Formula, Space group, Case, Method, Remark, Result
Rh₅AgSe₈, "I4̄m2, #119", "neutral vacancy on the Rh sublattice (6-fold site), 28-atom host supercell", r2SCAN meta-GGA, -, average outward displacement of the defect's nearest neighbors 0.013 Å; largest host-atom relaxation distance 0.178 Å
Ga₃In₃N₂As₄, "Cm, #8", "neutral vacancy on the As sublattice (site 1 of 3), 36-atom host supercell", r2SCAN meta-GGA, -, average outward displacement of the defect's nearest neighbors -0.238 Å; largest host-atom relaxation distance 0.691 Å
MnTiS₄, "P2/m, #10", "sheet, 2-layer", HSE12s, -, highest spin magnetic moment among all atomic sites 3.662 μ_B
Cu3Au-type Ir₃V, -, -, HSE06 hybrid DFT, -, calculated Eg 0.00 eV
MoSc₃O₆, "R3̄, #148", "Hf at the Sc position, on 1 of 12 sublattice sites", SCAN+rVV10, -, total spin moment per cell 11 μ_B; highest spin magnetic moment among all atomic sites 2.394 μ_B
SnIn₄, "P4/nbm, #125", "(100)-oriented surface, 12.9 Å thick film", DFT-LDA, -, E_vac − EF 4.08 eV
Cu₂ScSi, "Cmcm, #63", -, PET-MAD-S 1.6 (machine-learned potential), -, average volume per atom 14.5 Å³/atom
MgScCu2Ga2, P-3m1, "(11-20) surface, 4.2 Å film", r2SCAN+D3(BJ), -, E_vac − EF 4.30 eV
Si₁₁C, "P4̄m2, #115", "neutral vacancy on the Si sublattice (site 4 of 6), 48-atom host supercell, Si-rich regime", GGA-PBEsol, -, energy of formation 2.87 eV
Bi₃Ba₂Li₈Sb, "Pm, #6", -, PET-OMAD-S+D3(BJ) (machine-learned potential), -, transverse sound velocity vt of the polycrystalline aggregate 2.046 km s⁻¹; Debye temperature from elastic constants 235.8 K
InCe₂Ge₂, "P4/mbm, #127", -, GGA-PBEsol, -, "c13 58.51 GPa; c33 131.4 GPa; c44 69.82 GPa; highest spin magnetic moment among all atomic sites 0.565 μ_B; Voigt-Reuss-Hill Poisson ratio ν_VRH 0.242; speed of sound (longitudinal, polycrystalline) 4.134 km s⁻¹"
EuGa, C2/m, -, GGA-PBEsol, -, heat of formation -0.54 eV atom⁻¹
NpO2F2, R-3m, "sheet, 2 layers", r2SCAN+rVV10, doubtful, E_vac − EF 7.57 eV
lutetium oxyselenide, "P6₃/mmc, #194", -, GGA-PBEsol, -, average volume per atom 15.9 Å³/atom
Al₂PN, "Cm, #8", -, GGA-PBEsol, -, "lattice parameter a 6.063 Å; b-axis lattice constant 10.37 Å; c lattice constant 5.580 Å; ∠(a, c) of the conventional cell 90.21 degrees"
Ga₂InP₂As, "Imm2, #44", -, GFN1-xTB (tight binding), -, "G_VRH 31.29 GPa; aggregate Young's modulus Y (VRH) 81.39 GPa; Voigt-Reuss-Hill Poisson ratio ν_VRH 0.300; speed of sound (longitudinal, polycrystalline) 4.906 km s⁻¹; transverse sound velocity vt of the polycrystalline aggregate 2.620 km s⁻¹; Debye temperature from elastic constants 303.1 K"
SbSeO, -, "S at the Sb position in a sheet, on 1 of 10 sublattice sites", HSEsol, doubtful: the cell isn't fully relaxed, calculated widest DOS gap near the Fermi level EF 1.365 eV; calculated E_gap (HOMO-LUMO) 1.365 eV; total spin moment per cell 1 μ_B; highest spin magnetic moment among all atomic sites 0.355 μ_B
Ni₄Co₃Fe₂, "C2/m, #12", "Pd at the Ni position (next to 5 Co, 2 Fe and 5 Ni), on 1 of 16 sublattice sites", GGA-PBEsol, -, density of states N(E) averaged over approximately EF ± 0.4 eV 1.085 states/eV per atom; spin polarization near EF -52.87 %; total spin moment per cell 49.82 μ_B; highest spin magnetic moment among all atomic sites 2.668 μ_B
LiLuC2O6, R-3, "Cd substituting for Lu, 1 in 4", LDA+U, -, total spin moment per cell 0.999 μ_B; highest spin magnetic moment among all atomic sites 0.065 μ_B
LaOH, F-43m, "(110) surface, 7.9 Å film", HSE06 hybrid DFT, -, calculated minimum direct energy gap 4.308 eV
U₃HfN₄, "Pm3̄m, #221", -, GGA-PBEsol, -, "ΔE_mix vs. Fm3̄m UN and Fm3̄m HfN -8.855 meV per atom; Voigt-Reuss-Hill Poisson ratio ν_VRH 0.310; speed of sound (longitudinal, polycrystalline) 5.199 km s⁻¹; transverse sound velocity vt of the polycrystalline aggregate 2.729 km s⁻¹; Debye temperature from elastic constants 383.9 K"
Cu₂CaO₃, "Pmmn, #59", "Li at the Ca position, on 1 of 8 sublattice sites", SOGGA, -, density of states N(E) averaged over approximately EF ± 0.4 eV 0.266 states/eV per atom
germanium disulphide-II, -, "neutral interstitial Xe, 30-atom host supercell, Ge-rich regime", rMS-RPBEl, doubtful: it includes the strain energy of another functional's geometry, energy of formation 4.55 eV
Zn₆SSe₅, "Pmm2, #25", "neutral vacancy on the Se sublattice (site 3 of 3), supercell size: 24 atoms, reference: pure elements", SevenNet-0 (machine-learned potential), -, energy of formation 3.62 eV
Fr2Zn2Te3, C2/m, "(010) surface, 6.7 Å film", HSE12s, doubtful: the cell's symmetry or starting geometry may have kept it from a lower structure, calculated Eg 2.09 eV
Ga₃In₄As₆Sb, "Cm, #8", "Se at the As position (site 2 of 6), on 1 of 18 sublattice sites", HSE06 hybrid DFT, doubtful: it includes the strain energy of another functional's geometry, energy of substitution 0.16 eV
RhSr₃N₃, "P6₃/m, #176", "Co at the Rh position, on 1 of 4 sublattice sites", HSE12s, doubtful: the cell isn't fully relaxed, density of states N(E) averaged over approximately EF ± 0.4 eV 0.088 states/eV per atom; spin polarization near EF -3.84 %; total spin moment per cell 4 μ_B; highest spin magnetic moment among all atomic sites 2.756 μ_B
HgZn4S3Te2, Cm, "(010) surface, 8.1 Å film", GGA-PBEsol, -, electron affinity 3.85 eV
In₄P₃As, "I2₁2₁2₁, #24", "neutral vacancy on the As sublattice, 32-atom host supercell", r2SCANh, doubtful, total spin moment per cell 0.250 μ_B; highest spin magnetic moment among all atomic sites 0.035 μ_B
PdPt2CoNi, P4mm, -, GGA-PBEsol, -, lattice parameter a 2.679 Å; c lattice constant 18.43 Å; crystal density 15.42 g cm⁻³; mean nearest-neighbour (NN) spacing 2.608 Å; mean nearest-neighbour (NN) distance of platinum for a coordination number of 8 2.623 Å
Ag₃Au₄Pd, "I4/mmm, #139", -, HSE06 hybrid DFT, doubtful: it includes the strain energy of another functional's geometry, heat of formation -0.10 eV atom⁻¹
In3GaAsSb3, R3m, -, SevenNet-l3i5 (machine-learned potential), -, average volume per atom 33.2 Å³/atom